First-principles data

[MACE-MPA-0 (machine-learned potential)] hexagonal Ti₄AlC₂O [P-6m2], constrained to the Ti₄GaC₂O lattice: shear modulus (Hill average) = 89.11 GPa, Young's modulus (Hill average) = 224.0 GPa, elastic constant C11 = 293.9 GPa, elastic constant C12 = 90.41 GPa, elastic constant C13 = 80.47 GPa, elastic constant C33 = 292.1 GPa
[PET-OMat-S (machine-learned potential)] tetragonal Ta₇Ru [I4/mmm]: shear modulus (Hill average) = 58.67 GPa, Young's modulus (Hill average) = 160.6 GPa, elastic constant C11 = 277.1 GPa, elastic constant C12 = 173.9 GPa, elastic constant C13 = 160.3 GPa, elastic constant C33 = 283.7 GPa
[optB88-vdW] tetragonal CO₂ [P4₂/mnm], external pressure of 4 GPa: shear modulus (Hill average) = 10.95 GPa, Young's modulus (Hill average) = 29.63 GPa, elastic constant C11 = 37.70 GPa, elastic constant C12 = 33.63 GPa, elastic constant C13 = 28.10 GPa [measured: CO2 (solid, Pa-3) at ambient pressure: Young's modulus 13.12 GPa (80 K)]
[rev-vdW-DF2] tetragonal CH₄N₂S [P4/nmm]: shear modulus (Hill average) = 8.24 GPa, Young's modulus (Hill average) = 21.90 GPa, elastic constant C11 = 29.12 GPa, elastic constant C12 = 12.28 GPa, elastic constant C13 = 16.97 GPa
[MEAM (force field)] hexagonal MnCo₇ [P-6m2]: shear modulus (Hill average) = 77.81 GPa, Young's modulus (Hill average) = 205.7 GPa, elastic constant C11 = 306.7 GPa, elastic constant C12 = 144.8 GPa, elastic constant C13 = 128.1 GPa, elastic constant C33 = 318.9 GPa
[PBEsol] trigonal ZnHg₂STe₂ [P3m1]: shear modulus (Hill average) = 13.87 GPa, Young's modulus (Hill average) = 37.84 GPa, elastic constant C11 = 62.52 GPa, elastic constant C12 = 35.77 GPa, elastic constant C13 = 34.52 GPa, elastic constant C33 = 86.76 GPa
[PBEsol] K2CdPb [Cmcm]: shear modulus (Hill average) = 8.02 GPa, Young's modulus (Hill average) = 20.18 GPa, Poisson's ratio (Hill average) = 0.258, longitudinal speed of sound in a polycrystal = 2.363 km/s, transverse speed of sound in a polycrystal = 1.349 km/s, elastic Debye temperature = 133.4 K
[PET-OMat-S (machine-learned potential)] tetragonal LaPtGaN [P4/nmm]: shear modulus (Hill average) = 49.03 GPa, Young's modulus (Hill average) = 129.5 GPa, elastic constant C11 = 146.1 GPa, elastic constant C12 = 102.5 GPa, elastic constant C13 = 93.54 GPa, elastic constant C33 = 225.8 GPa
[rigid-ion Morse (force field)] orthorhombic MgNiO₂ [Pmmm]: shear modulus (Hill average) = 108.0 GPa, Young's modulus (Hill average) = 270.0 GPa, Poisson's ratio (Hill average) = 0.250, longitudinal speed of sound in a polycrystal = 7.969 km/s, transverse speed of sound in a polycrystal = 4.600 km/s, elastic Debye temperature = 721.6 K
[MACE-MPA-0 (machine-learned potential)] tetragonal La₄Pb₂O [I4/mmm]: shear modulus (Hill average) = 21.97 GPa, Young's modulus (Hill average) = 57.10 GPa, elastic constant C11 = 89.10 GPa, elastic constant C12 = 33.98 GPa, elastic constant C13 = 27.78 GPa, elastic constant C33 = 73.63 GPa
[SevenNet-0 (machine-learned potential)] rhombohedral Nb₇Rh₆ [R-3m]: shear modulus (Hill average) = 34.14 GPa, Young's modulus (Hill average) = 96.92 GPa, elastic constant C11 = 242.6 GPa, elastic constant C12 = 160.0 GPa, elastic constant C13 = 180.3 GPa, elastic constant C33 = 304.4 GPa
[PET-OMAD-S (machine-learned potential)] PbCd2SnSe4 [Fmmm]: shear modulus (Hill average) = 22.75 GPa, Young's modulus (Hill average) = 60.41 GPa, highest zone-centre vibration of the computed cell = 158.5 cm⁻¹, energy relative to the Pmmm order = -25.32 meV/atom, Poisson's ratio (Hill average) = 0.328, longitudinal speed of sound in a polycrystal = 3.494 km/s
[MACE-MPA-0 (machine-learned potential)] trigonal RbCoGaF₆ [P-31c]: shear modulus (Hill average) = 14.15 GPa, Young's modulus (Hill average) = 36.95 GPa, highest zone-centre vibration of the computed cell = 480.5 cm⁻¹, energy relative to the P312 order = -3.041 meV/atom, Poisson's ratio (Hill average) = 0.306, longitudinal speed of sound in a polycrystal = 3.803 km/s
[rVV10] monoclinic Sn₃O₄ [P2₁/c]: shear modulus (Hill average) = 27.96 GPa, Young's modulus (Hill average) = 68.02 GPa, Poisson's ratio (Hill average) = 0.216
[SevenNet-l3i5 (machine-learned potential)] SrPtNi4 [P-6m2]: shear modulus (Hill average) = 54.84 GPa, Young's modulus (Hill average) = 143.6 GPa, elastic constant C11 = 172.6 GPa, elastic constant C12 = 79.21 GPa, elastic constant C13 = 104.1 GPa, elastic constant C33 = 237.8 GPa
[HSE06] MgNiC2 [P4/nmm]: shear modulus (Hill average) = 65.75 GPa, Young's modulus (Hill average) = 172.0 GPa, elastic constant C11 = 235.2 GPa, elastic constant C12 = 94.27 GPa, elastic constant C13 = 105.7 GPa, elastic constant C33 = 267.6 GPa
[SevenNet-l3i5 (machine-learned potential)] hexagonal MnGeN₂ [P6₃/mmc]: shear modulus (Hill average) = 50.67 GPa, Young's modulus (Hill average) = 131.8 GPa, elastic constant C11 = 136.2 GPa, elastic constant C12 = 71.01 GPa, elastic constant C13 = 90.38 GPa, elastic constant C33 = 281.3 GPa
[PBEsol] MnGe4S5 [I4] (remark: not the ground state): shear modulus (Hill average) = 36.79 GPa, Young's modulus (Hill average) = 90.55 GPa, elastic constant C11 = 157.4 GPa, elastic constant C12 = 29.61 GPa, elastic constant C13 = 2.82 GPa, elastic constant C33 = 126.7 GPa
[MACE-MPA-0 (machine-learned potential)] ZnSnSe3 [R-3]: shear modulus (Hill average) = 10.60 GPa, Young's modulus (Hill average) = 28.18 GPa, elastic constant C11 = 88.39 GPa, elastic constant C12 = 39.28 GPa, elastic constant C13 = 10.27 GPa, elastic constant C33 = 21.69 GPa
[SevenNet-0 (machine-learned potential)] tetragonal Ti₁₀FeCo [I4/mmm]: shear modulus (Hill average) = 22.14 GPa, Young's modulus (Hill average) = 62.82 GPa, elastic constant C11 = 163.0 GPa, elastic constant C12 = 116.4 GPa, elastic constant C13 = 121.6 GPa, elastic constant C33 = 129.4 GPa
[PET-OMat-S (machine-learned potential)] Ti4Se3S [C2]: shear modulus (Hill average) = 76.40 GPa, Young's modulus (Hill average) = 186.5 GPa, Poisson's ratio (Hill average) = 0.220, longitudinal speed of sound in a polycrystal = 6.099 km/s, transverse speed of sound in a polycrystal = 3.653 km/s, elastic Debye temperature = 470.8 K
[PBEsol] rhombohedral Al₆MoO₁₂ [R-3]: shear modulus (Hill average) = 117.2 GPa, Young's modulus (Hill average) = 300.0 GPa, elastic constant C11 = 379.2 GPa, elastic constant C12 = 134.4 GPa, elastic constant C13 = 164.5 GPa
[SevenNet-0 (machine-learned potential)] trigonal YInPbCl₆ [P312]: shear modulus (Hill average) = 4.50 GPa, Young's modulus (Hill average) = 12.40 GPa, elastic constant C11 = 28.67 GPa, elastic constant C12 = 21.18 GPa, elastic constant C13 = 12.31 GPa, elastic constant C33 = 15.88 GPa
[SevenNet-0 (machine-learned potential)] tetragonal Pd₉CoSn₂ [P4/mmm]: shear modulus (Hill average) = 40.41 GPa, Young's modulus (Hill average) = 111.9 GPa, elastic constant C11 = 203.3 GPa, elastic constant C12 = 143.2 GPa, elastic constant C13 = 146.1 GPa, elastic constant C33 = 183.6 GPa